When the (101) surface of tetragonal scheelite BiVO4 (I41/a) (9.3 Å film) is calculated with HISS, the calculated band gap is 4.43 eV.
We ran DFT (r2SCAN) on gold-site palladium in Mg4AuZn3 (R-3m) (substituted fraction x = 1/4) and found that its lattice constant a is 4.603 Å, its lattice constant c is 22.48 Å, its mean distance from the doped site to its 8 nearest neighbours is 2.776 Å and its change in volume per atom is -0.790 %.
We ran PBEsol+U on L12 DyAl3 and found that its density of states within about 0.2 eV of the Fermi level is 1.555 states/eV per atom, its mean Fermi velocity is 1.788 10⁵ m/s, its spin polarisation near the Fermi level is -81.06 % and its largest spin moment on one atom is 4.562 μB.
We ran TM on the (110) surface of AuAg5 (P4/mmm) (8.2 Å film) and found that its work function is 4.33 eV.
When indium-site mercury in Nb3In (Pm-3n) (substituted fraction x = 1/8) is calculated with DFT (r2SCAN), the substitution energy is 0.55 eV.
We ran hybrid DFT (HSE06) on a neutral Sn-on-Si antisite (next to 1 Ge and 3 Si) in Sn6GeSi3 (R3m) (30-atom cell) (remark: doubtful) and found that its density of states within about 0.4 eV of the Fermi level is 0.060 states/eV per atom.
We ran rVV10 on selenium-site bismuth (site 3 of 7) in Ta2W2SSe7 (P3m1) (substituted fraction x = 1/21) and found that its density of states within about 0.4 eV of the Fermi level is 0.514 states/eV per atom.
We ran DFT-PBEsol on Ba2Ni3PdP8 (P-4m2) (remark: doubtful) and found that its density of states within about 0.4 eV of the Fermi level is 0.342 states/eV per atom.
When a (010)-oriented HfVO4 surface (P2/c) (5.1 Å thick film) is calculated with LDA+SOC, the magnetic moment is 0.17 μB per atom.
When molybdenum-site iron (site 2 of 4) in W3Mo5 (P4mm) (substituted fraction x = 1/20) is calculated with DFT (r2SCAN), the density of states within about 0.4 eV of the Fermi level is 0.525 states/eV per atom, the spin polarisation near the Fermi level is 2.05 %, the net spin moment of the cell is 3.131 μB and the largest spin moment on one atom is 2.912 μB.
When cadmium-site tantalum in stannite copper cadmium germanium selenide (substituted fraction x = 1/4) is calculated with SCAN+rVV10, the calculated gap between filled and empty levels is 0.000 eV.
We ran DFT (LDA) on FeCo2Ni5 (Cmmm) and found that its density of states within about 0.4 eV of the Fermi level is 1.269 states/eV per atom, its spin polarisation near the Fermi level is -60.27 % and its largest spin moment on one atom is 2.648 μB.
When the (11-20) surface of HfNb2WN4 (P-6m2) (5.9 Å film) is calculated with PET-OMat-S (machine-learned potential), the surface energy is 1.79 J/m².
We ran SevenNet-0 (machine-learned potential) on a neutral Ge vacancy (site 6 of 7) in Ge11Si (R3) (48-atom cell, Si-rich) and found that its formation energy is 1.18 eV.
When Rh3Pt (P6_3/mmc) is calculated with PET-OMat-S (machine-learned potential), the volume is 14.5 Å³ per atom.
When the (110) surface of NiAu4 (I4/m) (13.4 Å film) is calculated with DFT (r2SCAN), the surface energy is 1.20 J/m².